compound  case  theory  remark  ground-state IAO charge of C [e]
SiO2 layer on the 4H-SiC(11-20) surface  C atom (bonded to 3 Si at 1.77 to 1.78 Å; 2.1 Å from the defect's centre; 2.0 Å into the 4H-SiC from the interface) at a Si vacancy (charge -3; spin moment 1 μB; 3.8 Å into the 4H-SiC from the interface) in a stack  hybrid DFT (HSE06)  one small model of the interface  -1.21